Relaxed structures from a DFT study of interstitial O near the interface of monoclinic HfO2(001) on amorphous SiO2

They can include metastable forms and reference structures, such as a clean host or a free molecule. Learned potentials proposed many of the starting structures, and made any amorphous part.

A periodic cell (Hf50O179Si39, charge +1, net moment 1 μB), relaxed in r2SCAN:
268
Lattice="11.4649 0 0 0.1224 11.5557 0 0 0 26.6217" pbc="T T T"
O 10.698 1.721 0.091
O 0.549 4.051 0.082
O 1.006 6.745 0.075
O 2.89 8.58 0.126
O 8.111 8.73 0.129
O 3.586 11.224 0.163
O 6.035 4.16 0.305
O 2.698 2.169 0.39
O 9.608 5.253 0.5
O 7.521 0.283 0.572
O 0.619 9.298 0.568
O 5.555 7.01 0.73
Hf 5.744 11.4 0.69
Hf 3.656 6.771 0.939
Hf 10.037 9.134 1.113
Hf 7.644 4.509 1.241
Hf 0.847 2.238 1.308
Hf 9.155 0.859 1.394
Hf 4.667 3.139 1.369
Hf 0.131 5.607 1.553
Hf 2.441 10.067 1.6
O 3.596 4.889 1.74
Hf 6.871 8.011 1.726
O 1.255 0.31 1.843
O 8.322 2.728 1.752
O 10.546 7.341 1.91
O 5.922 9.759 1.928
O 5.473 1.434 2.35
O 10.156 10.729 2.393
O 7.755 6.168 2.471
O 0.905 3.8 2.569
O 3.333 8.339 2.585
O 10.826 1.748 2.766
O 6.281 4.013 2.822
O 1.663 6.292 2.78
O 8.635 8.708 2.775
O 3.864 10.938 2.846
O 3.473 2.817 3.181
O 10.34 5.14 3.223
O 8.154 0.579 3.257
O 1.248 9.722 3.29
O 5.903 7.579 3.496
Hf 0.247 0.015 3.697
Hf 7.145 2.302 3.701
Hf 2.611 4.632 3.695
Hf 9.498 6.967 3.73
Hf 4.857 9.355 3.793
Hf 3.978 1.052 4.053
Hf 1.792 7.926 4.146
Hf 8.661 10.339 4.144
Hf 10.86 3.376 4.173
Hf 6.322 5.685 4.201
O 1.955 0.773 4.451
O 8.854 3.049 4.497
O 4.323 5.381 4.471
O 11.232 7.58 4.531
O 6.67 10.032 4.494
O 5.876 1.331 5.03
O 1.32 3.649 5.109
O 8.232 5.939 5.12
O 10.553 10.568 5.053
O 3.667 8.256 5.178
O 11.168 1.485 5.355
O 6.608 3.793 5.39
O 2.069 6.089 5.402
O 8.961 8.396 5.395
O 4.394 10.737 5.385
O 3.605 2.069 5.899
O 1.374 8.97 5.926
O 8.284 11.334 5.939
O 10.5 4.394 5.964
O 5.961 6.596 6.058
Hf 1.602 1.746 6.317
Hf 6.284 10.962 6.342
Hf 8.484 4.061 6.369
Hf 3.931 6.361 6.396
Hf 10.86 8.624 6.356
Hf 9.921 0.43 6.737
Hf 5.324 2.76 6.737
Hf 0.782 5.068 6.804
Hf 7.711 7.353 6.812
Hf 3.112 9.656 6.772
O 8.98 2.247 7.14
O 4.377 4.542 7.149
O 6.726 9.129 7.118
O 2.153 11.454 7.059
O 11.321 6.859 7.228
O 10.89 10.276 7.649
O 6.213 1.054 7.667
O 1.66 3.356 7.721
O 8.582 5.652 7.775
O 4.012 7.953 7.781
O 0.107 1.292 7.964
O 7.02 3.627 8.003
O 2.448 5.919 8.042
O 9.36 8.193 8.045
O 4.789 10.516 7.957
O 8.833 0.085 8.529
O 4.276 2.432 8.545
O 2.011 9.299 8.52
O 11.162 4.711 8.625
O 6.675 7.035 8.694
Hf 7.917 1.877 8.924
Hf 1.094 11.115 8.9
Hf 3.327 4.213 8.996
Hf 5.672 8.806 8.972
Hf 10.236 6.517 9.088
Hf 4.704 0.601 9.308
Hf 0.166 2.9 9.393
Hf 9.386 9.83 9.376
Hf 7.104 5.208 9.458
Hf 2.501 7.556 9.479
O 2.711 0.248 9.685
O 7.398 9.537 9.737
O 9.643 2.441 9.875
O 5.098 4.889 9.873
O 0.536 7.1 9.93
O 11.267 10.129 10.214
O 6.596 0.841 10.261
O 2.031 3.178 10.312
O 8.974 5.381 10.407
O 4.44 7.733 10.407
O 7.339 3.293 10.546
O 5.142 10.232 10.533
O 0.464 0.994 10.556
O 2.836 5.606 10.649
O 9.697 7.921 10.735
O 4.32 1.622 11.082
O 2.12 8.84 11.121
O 8.974 10.956 11.146
O 11.259 3.87 11.27
O 6.721 6.108 11.527
Hf 2.314 1.207 11.55
Hf 9.22 3.622 11.608
Hf 7.065 10.459 11.622
Hf 4.714 5.914 11.655
Hf 0.12 8.248 11.729
Hf 6.137 2.192 11.812
Hf 10.757 11.535 11.847
Hf 3.864 9.466 11.926
Hf 1.558 4.593 12.055
Hf 8.418 7.026 12.394
O 7.529 8.754 12.378
O 3.038 11.145 12.369
O 5.011 3.85 12.501
O 1.471 6.876 12.587
O 11.004 9.831 12.72
O 9.647 1.662 12.8
O 7.221 0.667 12.888
O 2.54 2.887 12.856
O 4.018 7.704 13.018
O 0.707 0.659 13.149
O 7.613 3.072 13.06
O 9.355 4.938 13.098
O 5.47 10.5 13.103
O 10.49 7.069 13.182
O 3.29 5.388 13.291
O 4.78 1.583 13.614
Si 3.999 3.089 13.555
Si 2.723 6.883 13.612
Si 8.26 1.705 13.659
O 0.478 4.779 13.675
Si 10.588 5.582 13.955
Si 5.037 0.037 14.26
O 1.607 9.825 14.27
O 8.079 6.93 14.366
Si 0.844 11.296 14.474
O 3.877 3.499 15.065
O 2.303 7.406 15.087
O 3.939 11.006 15.099
O 10.796 11.042 15.053
O 8.22 1.676 15.28
O 6.148 0.252 15.399
O 10.387 5.382 15.55
Si 1.597 8.799 15.543
O 8.939 9.143 15.53
O 1.541 0.425 15.713
Si 8.223 7.686 15.767
O 11.504 8.638 15.922
Si 10.341 9.784 15.989
Si 6.903 1.395 16.24
Si 2.906 11.121 16.322
O 6.015 2.754 16.423
O 6.758 7.851 16.408
Si 4.619 3.594 16.483
O 4.784 5.179 16.738
O 2.415 9.606 16.703
O 9.045 6.944 16.983
Si 10.25 5.876 17.081
O 3.557 2.992 17.528
O 10.239 10.319 17.493
O 3.432 0.331 17.574
O 0.169 6.57 17.553
O 4.56 7.721 17.648
O 7.224 0.794 17.704
Si 6.073 8.329 17.773
O 6.328 9.914 17.845
Si 4.202 6.152 17.901
O 2.627 5.965 18.11
O 9.992 4.726 18.239
Si 3.091 1.708 18.37
O 1.51 1.731 18.67
Si 7.048 11.084 18.702
Si 1.215 6.373 18.759
Si 10.077 10.585 19.063
O 4.99 5.652 19.223
O 6.637 7.717 19.185
O 10.752 0.381 19.431
O 8.479 10.682 19.368
O 1.381 7.74 19.585
O 3.986 1.745 19.699
Si 10.702 4.402 19.693
O 0.638 5.219 19.738
Si 0.391 1.488 19.82
O 10.77 9.384 19.913
O 5.96 11.385 19.855
O 11.019 2.852 19.968
Si 6.123 6.449 20.041
O 7.372 5.491 20.351
O 1.831 10.163 20.403
Si 0.768 8.931 20.459
Si 4.83 0.78 20.669
O 9.778 4.845 20.958
O 1.203 1.038 21.173
O 5.836 1.685 21.536
O 5.397 6.823 21.46
Si 2.211 11.269 21.54
O 3.818 11.54 21.537
Si 8.303 4.985 21.563
O 5.152 4.18 21.916
O 0.639 8.473 22.018
O 7.693 3.58 22.147
Si 6.183 3.005 22.36
Si 4.926 5.676 22.498
O 8.26 6.106 22.769
O 1.742 10.644 22.978
O 3.439 5.801 23.063
Si 0.793 9.364 23.356
O 5.855 5.789 23.823
O 10.79 9.833 23.825
O 5.96 2.55 23.909
Si 7.282 6.452 24.022
O 10.146 0.683 24.35
O 1.516 4.964 24.386
O 7.156 8.001 24.398
O 0.467 2.587 24.496
Si 3.107 5.194 24.536
O 8.307 10.29 24.476
O 3.535 1.272 24.576
O 1.384 8.502 24.595
O 10.379 4.609 24.659
Si 9.824 10.72 24.75
Si 4.698 2.401 24.885
O 3.881 3.799 24.881
O 10.111 7.075 24.941
Si 0.404 4.082 25.071
Si 11.328 1.299 25.232
O 7.931 5.647 25.316
Si 7.351 9.307 25.345
O 1.205 0.445 25.63
Si 9.509 5.581 25.562
O 3.452 6.189 25.718
O 10.387 8.063 25.758
O 6.035 10.081 25.807
Si 2.764 0.868 25.948
Si 1.395 8.233 26.183
O 5.18 1.825 26.354
O 10.011 10.709 26.373

A periodic cell (Hf50O179Si39), relaxed in r2SCAN:
268
Lattice="11.4649 0 0 0.1224 11.5557 0 0 0 26.6217" pbc="T T T"
O 10.479 1.898 0.114
O 0.52 4.146 0.062
O 2.856 8.705 0.076
O 3.414 11.391 0.12
O 1.17 6.787 0.23
O 7.916 8.99 0.175
O 6.131 4.251 0.319
O 2.768 2.368 0.527
O 0.574 9.375 0.54
O 9.641 5.354 0.557
O 7.415 0.308 0.721
O 5.458 7.101 0.733
Hf 5.615 11.507 0.832
Hf 3.55 6.849 0.919
Hf 9.979 9.095 1.014
Hf 0.768 2.295 1.23
Hf 7.75 4.56 1.249
Hf 9.107 0.854 1.428
Hf 4.716 3.285 1.413
Hf 0.124 5.64 1.602
Hf 2.392 10.159 1.551
Hf 6.825 8.039 1.698
O 1.174 0.373 1.786
O 8.294 2.755 1.824
O 3.601 4.984 1.763
O 5.859 9.766 1.929
O 10.623 7.415 2.021
O 5.474 1.539 2.414
O 10.124 10.754 2.428
O 7.747 6.222 2.481
O 0.909 3.831 2.555
O 3.283 8.42 2.562
O 3.895 11.049 2.745
O 10.806 1.81 2.754
O 6.288 4.089 2.837
O 1.657 6.331 2.848
O 8.612 8.724 2.752
O 3.534 2.921 3.25
O 8.152 0.628 3.334
O 10.326 5.171 3.255
O 1.257 9.802 3.293
O 5.878 7.624 3.509
Hf 0.204 0.062 3.668
Hf 7.14 2.361 3.712
Hf 2.607 4.684 3.716
Hf 9.493 7.024 3.73
Hf 4.83 9.398 3.754
Hf 3.97 1.119 4.05
Hf 1.77 7.988 4.137
Hf 8.664 10.357 4.12
Hf 10.86 3.408 4.169
Hf 6.316 5.74 4.192
O 1.939 0.838 4.414
O 8.858 3.1 4.518
O 4.32 5.437 4.49
O 6.65 10.078 4.47
O 11.228 7.608 4.577
O 5.866 1.359 5.059
O 1.31 3.681 5.116
O 8.222 5.972 5.136
O 10.55 10.596 5.065
O 3.647 8.287 5.166
O 11.149 1.512 5.35
O 4.361 10.77 5.346
O 6.601 3.821 5.4
O 2.061 6.12 5.43
O 8.949 8.429 5.391
O 3.594 2.085 5.924
O 1.362 9.011 5.936
O 10.499 4.42 5.984
O 8.278 11.325 5.958
O 5.956 6.626 6.073
Hf 1.591 1.771 6.298
Hf 6.275 10.992 6.308
Hf 8.483 4.09 6.365
Hf 3.926 6.388 6.39
Hf 10.851 8.652 6.358
Hf 9.909 0.448 6.725
Hf 5.326 2.779 6.734
Hf 0.779 5.095 6.802
Hf 7.707 7.377 6.803
Hf 3.108 9.686 6.751
O 2.138 11.478 7.048
O 8.968 2.264 7.137
O 4.368 4.56 7.148
O 6.708 9.147 7.103
O 11.32 6.886 7.246
O 6.216 1.073 7.673
O 1.657 3.378 7.724
O 10.886 10.303 7.662
O 8.582 5.678 7.79
O 4.006 7.985 7.776
O 4.781 10.547 7.933
O 0.103 1.315 7.961
O 7.017 3.651 8.008
O 2.449 5.943 8.05
O 9.354 8.219 8.038
O 8.838 0.108 8.537
O 2.011 9.324 8.517
O 4.284 2.451 8.557
O 11.163 4.731 8.641
O 6.671 7.054 8.7
Hf 7.913 1.891 8.912
Hf 5.669 8.826 8.945
Hf 1.092 11.136 8.888
Hf 3.325 4.227 8.981
Hf 10.234 6.538 9.08
Hf 4.711 0.614 9.296
Hf 0.168 2.913 9.383
Hf 9.393 9.851 9.364
Hf 7.104 5.225 9.451
Hf 2.499 7.578 9.46
O 2.713 0.265 9.677
O 7.401 9.557 9.716
O 9.644 2.454 9.87
O 5.098 4.898 9.867
O 0.538 7.12 9.926
O 11.276 10.137 10.219
O 6.601 0.845 10.261
O 2.038 3.18 10.314
O 8.969 5.402 10.427
O 4.436 7.74 10.4
O 5.139 10.238 10.509
O 0.467 1.004 10.562
O 7.338 3.3 10.55
O 2.833 5.612 10.639
O 9.699 7.939 10.718
O 4.328 1.613 11.092
O 2.12 8.853 11.116
O 8.98 10.963 11.145
O 11.262 3.867 11.267
Hf 2.324 1.201 11.544
O 6.713 6.108 11.515
Hf 9.222 3.619 11.599
Hf 4.711 5.92 11.637
Hf 7.073 10.456 11.598
Hf 0.124 8.266 11.713
Hf 6.144 2.191 11.809
Hf 10.762 11.539 11.847
Hf 3.87 9.46 11.906
Hf 1.578 4.579 12.026
Hf 8.416 7.012 12.354
O 7.536 8.745 12.352
O 3.039 11.137 12.368
O 5.015 3.835 12.507
O 1.469 6.891 12.578
O 10.997 9.838 12.73
O 9.649 1.651 12.814
O 7.218 0.66 12.889
O 2.546 2.873 12.861
O 4.019 7.705 13.01
O 7.617 3.065 13.07
O 9.375 4.922 13.089
O 10.483 7.07 13.149
O 5.485 10.486 13.068
O 0.703 0.635 13.169
O 3.293 5.384 13.266
O 4.777 1.561 13.635
Si 4.006 3.072 13.559
O 0.505 4.779 13.647
Si 2.725 6.875 13.592
Si 8.256 1.694 13.664
Si 10.616 5.585 13.906
Si 5.047 0.002 14.239
O 8.017 6.856 14.321
O 1.605 9.775 14.265
Si 0.854 11.251 14.477
O 3.897 3.508 15.067
O 2.318 7.358 15.084
O 3.96 10.907 15.054
O 10.825 10.993 15.109
O 8.204 1.64 15.288
O 6.147 0.19 15.395
O 8.964 9.046 15.384
O 10.441 5.414 15.499
Si 1.605 8.745 15.535
O 1.589 0.371 15.7
Si 8.202 7.63 15.705
O 11.515 8.566 15.914
Si 10.326 9.687 15.946
Si 6.895 1.326 16.249
Si 2.947 11.044 16.288
O 5.994 2.675 16.449
O 6.764 7.875 16.383
Si 4.607 3.529 16.504
O 2.427 9.546 16.694
O 4.801 5.095 16.828
O 9.017 6.89 16.933
Si 10.247 5.848 17.03
O 3.529 0.245 17.52
O 3.522 2.901 17.515
O 10.07 10.116 17.464
O 0.126 6.546 17.608
O 7.209 0.71 17.712
O 4.587 7.646 17.676
Si 6.095 8.257 17.787
O 6.263 9.848 17.929
Si 4.208 6.091 17.965
O 9.991 4.597 18.069
O 2.622 5.949 18.117
Si 3.09 1.586 18.329
O 1.504 1.488 18.565
Si 7.006 11.031 18.743
Si 1.187 6.235 18.78
Si 9.994 10.38 19.037
O 6.712 7.587 19.149
O 4.967 5.617 19.312
O 10.764 0.12 19.354
O 8.424 10.59 19.406
Si 10.708 4.169 19.484
O 0.67 4.928 19.58
Si 0.365 1.266 19.696
O 3.908 1.647 19.703
O 10.952 2.603 19.698
O 1.268 7.484 19.784
O 10.647 9.145 19.865
O 5.956 11.399 19.911
Si 6.182 6.366 20.071
O 7.403 5.355 20.337
O 1.677 9.961 20.434
Si 0.608 8.738 20.529
Si 4.704 0.673 20.706
O 9.79 4.563 20.749
O 1.133 0.891 21.093
Si 8.334 4.584 21.391
O 5.544 6.8 21.502
Si 2.084 11.102 21.522
O 3.693 11.337 21.467
O 5.522 1.588 21.724
O 7.724 3.128 21.823
O 5.372 4.198 22.062
O 0.389 8.404 22.102
Si 6.216 2.857 22.391
Si 5.104 5.702 22.609
O 8.411 5.293 22.885
O 8.316 6.771 22.888
O 1.593 10.558 22.985
O 3.577 5.789 23.073
Si 0.622 9.304 23.424
O 5.982 5.941 23.941
O 6.133 2.501 23.98
O 10.669 9.822 23.98
Si 7.277 6.83 24.198
O 10.137 0.746 24.337
O 11.199 3.06 24.428
O 1.683 4.746 24.368
O 6.884 8.354 24.443
Si 3.213 5.198 24.546
O 3.565 1.464 24.616
O 1.254 8.419 24.616
O 8.215 10.546 24.558
O 10.67 5.581 24.796
Si 9.765 10.834 24.834
Si 4.84 2.467 24.943
O 4.142 3.917 24.93
Si 0.301 4.435 25.078
Si 11.079 1.68 25.214
Si 7.193 9.614 25.414
O 8.064 6.193 25.476
O 1.123 1.151 25.666
O 3.446 6.262 25.687
Si 9.654 6.298 25.823
O 5.867 10.4 25.811
Si 2.755 1.161 25.99
O 10.119 7.805 26.048
Si 1.345 8.27 26.214
O 5.211 1.906 26.436
O 9.956 10.842 26.45

A periodic cell (Hf50O179Si39, charge -1, net moment 1 μB), relaxed in r2SCAN:
268
Lattice="11.4649 0 0 0.1224 11.5557 0 0 0 26.6217" pbc="T T T"
O 10.517 1.879 0.124
O 0.67 4.084 0.075
O 2.879 8.663 0.089
O 7.954 9.07 0.142
O 3.455 11.329 0.061
O 1.187 6.771 0.243
O 6.134 4.159 0.318
O 7.962 6.5 0.313
O 2.819 2.296 0.53
O 9.756 5.109 0.544
O 0.583 9.339 0.505
O 7.453 0.306 0.612
Hf 5.7 11.373 0.672
O 5.334 7.046 0.866
Hf 3.434 6.761 1.008
Hf 9.982 9.035 0.958
Hf 0.811 2.253 1.229
Hf 7.731 4.546 1.274
Hf 9.128 0.822 1.4
Hf 4.737 3.181 1.394
Hf 2.424 10.116 1.538
Hf 0.13 5.576 1.58
Hf 6.887 7.889 1.59
O 1.21 0.325 1.772
O 8.319 2.7 1.829
O 3.595 4.862 1.766
O 5.889 9.693 1.841
O 10.614 7.34 1.998
O 5.49 1.445 2.373
O 10.139 10.713 2.408
O 0.925 3.782 2.567
O 3.291 8.376 2.572
O 7.792 6.109 2.653
O 8.625 8.667 2.724
O 3.898 10.972 2.745
O 10.838 1.761 2.75
O 6.278 4.029 2.844
O 1.732 6.292 2.802
O 8.154 0.567 3.29
O 3.554 2.843 3.26
O 10.39 5.142 3.292
O 1.262 9.748 3.268
O 5.947 7.577 3.491
Hf 0.227 0.008 3.644
Hf 7.168 2.308 3.672
Hf 2.642 4.614 3.696
Hf 9.511 6.982 3.727
Hf 4.899 9.328 3.69
Hf 4.005 1.038 4.021
Hf 1.804 7.949 4.122
Hf 8.693 10.302 4.074
Hf 10.881 3.358 4.162
Hf 6.345 5.695 4.213
O 1.96 0.782 4.409
O 6.683 10.05 4.443
O 8.874 3.056 4.519
O 4.334 5.406 4.483
O 11.261 7.583 4.563
O 5.89 1.319 5.041
O 10.572 10.55 5.048
O 1.333 3.633 5.116
O 8.259 5.936 5.2
O 3.68 8.242 5.152
O 11.17 1.466 5.342
O 4.4 10.715 5.326
O 6.623 3.787 5.405
O 2.07 6.083 5.418
O 8.972 8.396 5.382
O 3.621 2.031 5.918
O 1.395 8.984 5.922
O 8.305 11.299 5.929
O 10.525 4.366 5.996
O 5.974 6.599 6.085
Hf 1.617 1.736 6.275
Hf 10.881 8.628 6.331
Hf 6.305 10.966 6.276
Hf 8.503 4.062 6.36
Hf 3.941 6.364 6.37
Hf 9.926 0.416 6.701
Hf 5.34 2.746 6.71
Hf 3.145 9.657 6.722
Hf 0.798 5.063 6.784
Hf 7.734 7.347 6.802
O 2.164 11.444 7.039
O 8.992 2.233 7.138
O 4.377 4.53 7.134
O 6.733 9.125 7.095
O 11.333 6.858 7.235
O 10.906 10.28 7.647
O 6.239 1.05 7.661
O 1.678 3.356 7.719
O 8.605 5.65 7.817
O 4.029 7.964 7.768
O 4.804 10.529 7.925
O 0.127 1.294 7.95
O 7.04 3.631 8.007
O 2.469 5.927 8.044
O 9.375 8.199 8.035
O 8.855 0.086 8.526
O 4.306 2.434 8.548
O 2.033 9.301 8.503
O 11.186 4.716 8.645
O 6.694 7.042 8.705
Hf 7.937 1.875 8.9
Hf 5.691 8.814 8.931
Hf 1.116 11.113 8.864
Hf 3.344 4.21 8.966
Hf 10.258 6.52 9.067
Hf 4.734 0.599 9.276
Hf 9.408 9.835 9.348
Hf 0.188 2.893 9.366
Hf 7.127 5.209 9.444
Hf 2.521 7.564 9.442
O 2.735 0.249 9.666
O 7.416 9.55 9.715
O 9.662 2.443 9.877
O 5.115 4.895 9.86
O 0.557 7.115 9.92
O 11.287 10.127 10.205
O 6.617 0.838 10.255
O 2.048 3.172 10.303
O 8.988 5.403 10.445
O 4.45 7.735 10.393
O 0.485 0.991 10.54
O 7.359 3.296 10.543
O 5.16 10.233 10.509
O 2.847 5.601 10.638
O 9.713 7.934 10.717
O 4.343 1.617 11.073
O 2.136 8.858 11.104
O 8.991 10.959 11.138
O 11.28 3.862 11.27
Hf 2.339 1.204 11.517
O 6.728 6.11 11.522
Hf 9.242 3.626 11.599
Hf 4.725 5.923 11.624
Hf 7.084 10.458 11.594
Hf 0.142 8.269 11.696
Hf 6.155 2.195 11.791
Hf 10.772 11.542 11.822
Hf 3.878 9.469 11.895
Hf 1.582 4.587 12.023
Hf 8.44 7.018 12.338
O 7.552 8.75 12.348
O 3.059 11.15 12.365
O 5.024 3.846 12.495
O 1.486 6.901 12.572
O 11.027 9.847 12.714
O 9.659 1.654 12.809
O 2.553 2.882 12.837
O 7.229 0.667 12.884
O 4.033 7.723 13.008
O 0.715 0.667 13.137
O 7.625 3.075 13.056
O 9.391 4.921 13.113
O 10.504 7.074 13.142
O 5.489 10.492 13.09
O 3.309 5.401 13.273
Si 4.009 3.079 13.534
O 4.792 1.578 13.607
Si 2.739 6.894 13.588
Si 8.265 1.707 13.652
O 0.519 4.795 13.659
Si 10.629 5.6 13.924
Si 5.048 0.031 14.238
O 8.072 6.918 14.319
O 1.623 9.832 14.257
Si 0.85 11.297 14.451
O 3.861 3.479 15.048
O 2.326 7.413 15.072
O 3.951 11 15.086
O 10.809 11.038 15.055
O 8.207 1.686 15.28
O 6.146 0.248 15.394
O 10.467 5.463 15.53
Si 1.617 8.803 15.523
O 8.964 9.113 15.502
O 1.549 0.432 15.691
Si 8.198 7.676 15.714
O 11.524 8.631 15.899
Si 10.354 9.768 15.97
Si 6.888 1.398 16.234
O 6.731 7.92 16.326
Si 2.912 11.128 16.299
O 5.991 2.755 16.424
Si 4.591 3.596 16.468
O 4.738 5.188 16.701
O 2.417 9.617 16.692
O 8.951 6.886 16.947
Si 10.221 5.897 17.059
O 3.529 3.002 17.521
O 10.228 10.293 17.478
O 3.436 0.342 17.553
O 11.504 6.692 17.645
O 4.531 7.745 17.562
O 7.201 0.796 17.703
Si 6.048 8.336 17.714
Si 4.127 6.19 17.829
O 6.296 9.919 17.859
O 2.537 6.056 17.977
O 10.023 4.666 18.138
Si 3.084 1.708 18.364
O 1.505 1.708 18.676
Si 7.027 11.089 18.708
Si 1.17 6.408 18.753
Si 10.069 10.57 19.047
O 6.607 7.66 19.09
O 4.842 5.69 19.185
O 8.469 10.677 19.349
O 10.746 0.366 19.412
Si 10.704 4.378 19.614
O 3.982 1.75 19.686
O 0.659 5.167 19.657
O 1.375 7.712 19.667
Si 0.382 1.469 19.825
O 11.005 2.834 19.948
O 10.769 9.376 19.894
O 5.956 11.402 19.875
Si 6.063 6.405 19.958
O 7.275 5.365 20.149
O 1.83 10.146 20.449
Si 0.746 8.929 20.502
Si 4.831 0.817 20.687
O 9.743 4.897 20.805
O 1.178 1.018 21.185
Si 8.263 5.062 21.399
O 5.42 6.828 21.39
O 5.847 1.763 21.495
O 3.685 0.023 21.554
Si 2.202 11.262 21.585
O 5.195 4.231 21.994
O 7.732 3.676 22.106
O 0.552 8.508 22.054
Si 6.245 3.052 22.368
O 8.192 6.367 22.378
Si 5.021 5.755 22.541
O 1.728 10.63 23.02
O 3.546 5.896 23.121
Si 0.751 9.357 23.42
O 6.03 5.957 23.779
Si 7.471 6.659 23.823
O 6.091 2.5 23.889
O 10.787 9.855 23.954
O 10.171 0.758 24.325
O 1.735 4.663 24.336
O 7.272 8.183 24.304
O 11.204 3.076 24.455
O 8.304 10.506 24.47
O 3.549 1.469 24.575
Si 3.228 5.197 24.565
O 1.337 8.42 24.595
O 8.366 5.797 24.841
Si 9.834 10.831 24.806
Si 4.838 2.457 24.899
O 4.189 3.925 24.892
O 10.822 5.635 24.938
Si 0.367 4.427 25.111
Si 11.107 1.685 25.218
Si 7.323 9.495 25.29
O 5.945 10.242 25.643
O 1.149 1.135 25.662
O 3.434 6.213 25.744
Si 9.567 6.207 25.885
Si 2.787 1.119 25.969
O 10.078 7.737 26.039
Si 1.377 8.242 26.198
O 5.23 1.835 26.361
O 10.006 10.822 26.421
